| crystal | space group | system | theory | remark | result |
|---|---|---|---|---|---|
| interstitial molecular O2 in amorphous indium gallium oxide (In:Ga = 1:1) | - | - | HSE06 (relaxed in HSE06) | a learned potential made the glass; not checked against measurements; only 4 of 8 sites gave a value; it may sooner change its charge at most sites; a lower hop is often missed; one hop doesn't show how mobile it is; the sites that gave a value needn't be typical | SD of the minimum one-step O2 hopping barrier across sites bordering voids (charge state 0) 0.54 eV |
| Gd-doped tetragonal (P42/nmc) ZrO2 with Gd on 12.5% of cation sites and compensating vacancies on 3.12% of O sites | - | epitaxially strained to the (001) plane of the polar phase at -2% biaxial strain, in its own lowest-energy orientation, single Zr28Gd4O62 SQS | r2SCAN+rVV10 | this method missed its lab check | energy with respect to the monoclinic-phase film -49.6 meV per formula unit |
| Al2Cu | No. 140 | substitutional-interstitial Mn-F pair (Mn on the Cu site), θ structure, 96-site cell, d = 3.31 Å, 1 host atom neighbouring both, F with 2 Al neighbours | RPBE on rescaled r2SCAN geometries | not checked against measurements; the functionals find different magnetic states | pair binding energy (positive when binding is favorable) 0.007 eV |
| HfO2:Sc,P (9.38 and 9.38 cat%, respectively) in the monoclinic P21/c phase | - | stress-free, Hf26Sc3P3O64 SQS supercell, one configuration | HSE06 on r2SCAN+rVV10 geometries | not checked against measurements | highest occupied electronic level measured from that of the polar Pca2_1 structure, with energies lined up at the anions -0.40 eV; CBM position referenced to the CBM of the polar Pca21 phase, using anion alignment -0.36 eV |
| reaction Ni(tmeda)Cl2(g) + 1/3 (CH3)2NNH2(g) → Ni(s) + tmeda(g) + 2/3 HCN(g) + 2 HCl(g) | - | tmeda: tetramethylethylenediamine | RPBE//rev-vdW-DF2 | this method missed its lab check, putting depositions too far uphill | E_elec(products) − E_elec(reactants) 1.15 eV; ΔrG at 200 °C, pi = 1 bar for every gas -0.98 eV; ΔrG at 300 °C, pi = 1 bar for every gas -1.34 eV; ΔrG at 400 °C, pi = 1 bar for every gas -1.71 eV |
| alpha-cristobalite SiO2 (101) surface carrying 4.9 × 10¹⁴ single silanols/cm² | - | band of the O-H stretch of weakly hydrogen-bonded OH bonded to Si (3 modes per cell) at the reacting site before the step La-O-H* + HfCl4 → La-O-HfCl3* + HCl (earlier: LaCp3 binds at O-H and loses Cp as CpH, then H2O replaces the grafted group's Cp with OH, releasing CpH (twice)), 1.6 nm² surface cell | GGA-PBEsol | such values missed their lab check in r2SCAN+rVV10; other bonds also changed, which the equation doesn't show | harmonic band position averaged over modes with intensities as weights 3616 cm⁻¹ |
| a-In–Ga–Zn–O with cation ratio In:Ga:Zn = 3:2:1 | - | O atom (bonded to 2 In and 2 Ga; 2.71 Å from the defect) at an O vacancy (charge 0; the missing O was bonded to 2 In, 1 Ga and 1 Zn; nearest metals Zn at 1.5 Å, Ga at 1.7 Å, In at 2.2 Å, In at 2.7 Å and In at 3.2 Å) | r²SCAN | not checked against measurements; a learned potential made the glass; with the core hole its sign may differ | O 1s binding energy shift in the initial-state approximation, relative to the O mean in the pristine film 0.38 eV; initial-state oxygen 1s core-electron binding energy minus that of the same atom without the defect -0.01 eV |
| a regular Si-O bond near the interface of HfSiO4 on Si(001) | - | 0.1 Å into the Si from interface 1, the upper (001) face of Si against HfSiO4, total charge 0, reaction: Si-O + H2 → Si-H + H-O | r2SCAN+rVV10 | one path at one site in one model; not checked against measurements | initial-state energy relative to the isolated neutral site and gas-phase H2 0.10 eV; apparent activation energy relative to the separated neutral site and gas-phase H2 2.28 eV; ΔEFS vs. neutral site + H2(g) 1.24 eV |